Calculated properties

The reaction HF(g) → HF(surface, split or whole) on otherwise bare amorphous HfO2 slab carrying 2.5 adsorbed HF per nm² (1.20 nm² surface cell) was studied in RPBE//r²SCAN+rVV10 (remark: not checked against measurements; a rebuilt layer, which a real surface needn't reach; one patch of a glass that a learned potential made), where its integral reaction energy at this coverage, averaged from zero coverage equals -1.58 eV and its coverage-averaged reaction energy, 0.8 nm⁻² → this coverage equals -1.32 eV.

Within r²SCAN+rVV10, the reaction HF(g) → HF(surface, split or whole) on Si(100)-(2×1):H (one H on each dimer atom) after adsorbing 5.1 HF per nm² (1.18 nm² surface cell) (remark: this method missed its lab check on metals; a rebuilt layer, which a real surface needn't reach) is found to have an integral reaction energy at this coverage, averaged from zero coverage of -1.40 eV and a coverage-averaged reaction energy, 3.4 nm⁻² → this coverage of -1.46 eV.